Q: What does WC give for tetragonal CsPbClBr₂ (P4/mmm) (at 0.5 GPa)?
A: The volume is 39 Å³/atom.

Task: estimate the DFT (LDA) result for trigonal WNbSe₂Te₂ (P3m1) (+1.6% biaxial strain in the (0001) plane) (remark: doubtful).
Answer: density of states within about 0.4 eV of the Fermi level 0.477 states/eV per atom

Q: What does DFT-PBEsol give for rhombohedral BTO (R3m) (+1.5% uniaxial strain along [0001]) (remark: doubtful)?
A: The hole mass (harmonic mean over directions) is 1.179 m_e.

Task: estimate the DFT-PBEsol result for rhombohedral Cd₂Hg₃S₃Se₂ (R3m).
Answer: density 6.744 g/cm³, mean distance to the nearest neighbour 2.572 Å, lattice constant a 4.220 Å, lattice constant c 51.76 Å and mean distance from the Hg site to its 4 nearest neighbours 2.603 Å